{"formula": "alpha-quartz silicon dioxide", "sg": "P3_221", "case": "C_Si-Al_Si, overall spin moment 1 μB when the defect charge is 0, 0 μB when it is -1", "xc": "HISS", "remark": "such values missed their lab check", "relaxation energy (charge 0, from the geometry of charge -1) [eV]": 1.95, "relaxation energy (charge -1, from the geometry of charge 0) [eV]": 2.71}
{"formula": "interstitial Co in amorphous Zn2SiO4", "case": "charge q = +1, E_F − E_VBM = E_g/2, mean of the per-cell minimum-energy sites", "xc": "HSE06 on r2SCAN geometries", "remark": "not checked against measurements; a learned potential made the glass; charge or spin leaves the guest in some cells; an electronic state is unsure", "solution energy (against a free Co atom) [eV]": -3.80}
{"formula": "Si dangling bond (backed by three O) with added OH near the interface of SiO2 on Si0.5Ge0.5(001) strained to Si", "case": "3.2 angstroms inside the SiO2 (amorphous) from interface 2", "xc": "r2SCAN", "remark": "one site in one model; this method missed its lab check", "O-H bond length (charge state 0) [Å]": 0.962, "harmonic O-H stretch wavenumber (charge state 0) [cm-1]": 3783, "anharmonic O-H stretch wavenumber (charge state 0) [cm-1]": 3594, "harmonic O-D stretch wavenumber (charge state 0) [cm-1]": 2754, "anharmonic O-D stretch wavenumber (charge state 0) [cm-1]": 2654}
{"formula": "amorphous ternary oxide containing indium and zinc in a mole ratio of 1 to 2", "case": "H atom (of a hydroxyl; nearest O at 0.962 and 2.61 Å; its O has Zn at 1.93 Å (which has 4 O), Zn at 2.00 Å (5 O)) at interstitial H (charge -1; as a hydroxyl; nearest metals Zn at 2.4 Å, Zn at 2.5 Å, In at 2.9 Å, Zn at 3.0 Å and In at 3.1 Å)", "xc": "LAK on r2SCAN geometries", "remark": "such values missed their lab check, which had only other elements; a learned potential made the glass; it may ionize in a larger cell; metals trap two of the electrons, and in HSE06 such forms are almost never as stable as charge +1; includes a lasting rearrangement of the glass", "quadrupole coupling C_Q of ²H [MHz]": 0.320, "field-gradient asymmetry η": 0.02}
{"formula": "V-doped Si (Fd-3m, 7.7×10²⁰ cm⁻³, 1.56 at.% substitutional V)", "case": "neutral dopants on a regular lattice, r2SCAN cell of the dopant-free crystal, SOC off", "xc": "LAK on r2SCAN geometries", "remark": "not checked against measurements; one dopant per cell can't show mixed charge states", "number of free carriers per dopant in the host's bands": 0.00}
{"formula": "amorphous ternary oxide containing indium and gallium in a mole ratio of 1 to 2", "case": "O atom (of a hydroxyl; neighbours Ga at 1.87 Å (which has 4 O), Ga at 2.20 Å (5 O), Ga at 2.31 Å (5 O); H at 1.008 Å; 1.01 Å from the defect) at interstitial H (charge +1; as a hydroxyl; nearest metals Ga at 2.2 Å, Ga at 2.4 Å, Ga at 2.7 Å, Ga at 2.7 Å and Ga at 2.8 Å)", "xc": "r2SCAN with a full core hole", "remark": "such values missed their lab check; a learned potential made the glass; includes a lasting rearrangement of the glass", "shift of the onset of the O K-edge absorption (relative to the same atom without the defect) [eV]": 1.24, "shift of the centroid of the O K-edge absorption (relative to the same atom without the defect) [eV]": 0.82}
{"formula": "the gas-phase ligand exchange WH2F4 + AlH3 → WH3F3 + AlH2F", "xc": "r2SCAN-D4//ωB97X-D3(BJ)", "remark": "not checked against measurements", "reaction enthalpy at 298 K [kJ/mol]": -84.5}
{"formula": "cubic platinum", "sg": "Fm-3m", "case": "kink in a close-packed, triangular-microfaceted step of type B bounding the (111) terrace, for the platinum atom having 7 neighbors in a 3.32 Å radius, on the unreconstructed high-index (9 11 5) face with one kink every 6.9 Å and 8.0 Å wide terraces", "xc": "PBEsol", "outward displacement from the bulk site (normal to the vicinal surface) [Å]": -0.18, "mean change in its bond lengths from the bulk [%]": -2.7, "centre of its occupied d states (relative to the Fermi level) [eV]": -2.67}
{"formula": "Aurivillius-phase SBT", "sg": "Cmc2_1", "case": "Cr_i defect", "xc": "r2SCAN with HSE06 band edges", "remark": "a lower state may be missing; less sure for a partly filled d or f shell; a charge may not be stable; the host's gap is unsure", "transition level above valence band (+4/+3) [eV]": 2.24, "transition level below conduction band (+4/+3) [eV]": 1.53, "transition level above valence band (+3/+2) [eV]": 2.45, "transition level below conduction band (+3/+2) [eV]": 1.31}
{"formula": "orthorhombic zirconium disilicide", "sg": "Cmcm", "case": "Na in solid solution, rich limits from the elemental reference phases or the onset of spontaneous vacancy formation, neglecting secondary compound phases", "xc": "PBEsol on r2SCAN geometries", "remark": "the same calculation in r2SCAN missed its lab check", "equilibrium activation energy of diffusion by Si vacancies, from its most stable site (Zr-rich) [eV]": 1.21, "equilibrium activation energy of diffusion by Si vacancies, from its most stable site (Si-rich) [eV]": 3.18}
{"formula": "Ga-Y co-doped wurtzite AlN with 16.7% Ga and 16.7% Y on the cation sites", "case": "stress-free, one Al32Ga8Y8N48 SQS, homogeneous ferroelectric reversal along the path through the layered-hexagonal nonpolar reference", "xc": "LDA", "spontaneous polarization (half the charge switched along c) [μC/cm²]": 121.6}
{"formula": "clean InN(000-1)-(2×2) with In adatoms", "case": "reaction NH3(g) → NH2* + H* (dissociative adsorption; NH2 goes to the In adatom and H to the N rest atom) at an adatom and the nearest rest atom (bare In and bare N), periodic surface cell, 1.30 nm²", "xc": "HSE06-D3(BJ)//r2SCAN+rVV10", "remark": "r2SCAN+rVV10 missed its lab check on barriers", "activation barrier (from the adsorbed state) [eV]": 0.17, "transition-state energy (relative to the separated reactants) [eV]": -1.03, "reverse barrier [eV]": 1.63}
{"formula": "monoclinic Hf0.5Zr0.5O2, space group P21/c, with Ga on 9.38% and P on 9.38% of cation sites", "case": "stress-free, Hf13Zr13Ga3P3O64 SQS supercell, one configuration", "xc": "r2SCAN+rVV10", "effective coordination number of Ga": 5.1, "mean bond length of Ga [Å]": 1.971, "effective coordination number of Hf": 6.3, "mean bond length of Hf [Å]": 2.106, "effective coordination number of Zr": 6.4, "mean bond length of Zr [Å]": 2.127}
{"formula": "silicon", "case": "Sb_Si-S_Si, overall spin moment 0 μB when the defect charge is +1, 1 μB when it is 0", "xc": "DD-r2SCAN", "remark": "it has rearranged away from the named sites; such values missed their lab check", "relaxation energy (charge +1, from the geometry of charge 0) [eV]": 0.04, "Huang Rhys factor (charge +1, from the geometry of charge 0)": 1.2, "effective phonon energy (charge +1, along the +1/0 configuration coordinate) [meV]": 30, "relaxation energy (charge 0, from the geometry of charge +1) [eV]": 0.03, "Huang Rhys factor (charge 0, from the geometry of charge +1)": 1.1, "effective phonon energy (charge 0, along the +1/0 configuration coordinate) [meV]": 29}
{"formula": "W(110) with a single adatom", "case": "reaction W* + CO(g) → W(CO)(g) at the added W atom (originally bonded to 4 W), 1.77 nm^2 surface supercell", "xc": "rev-vdW-DF2//r2SCAN+rVV10", "remark": "not checked against measurements", "overall reaction energy per atom removed [eV]": 6.11}
{"formula": "MoSi2", "sg": "I4/mmm", "case": "cleavage through a sheet of interstitial C in the (001) plane, C11b structure, 2.44 C per nm² or 1 per 4 primitive cells of the plane, neutral cell, cut between atomic planes 1.33 Å apart, with Si outermost on both sides", "xc": "r2SCAN", "rigid separation energy (at a rigid opening of 2.2 Å) [J/m²]": 3.613, "rigid separation energy (rigidly separated, far apart) [J/m²]": 3.895}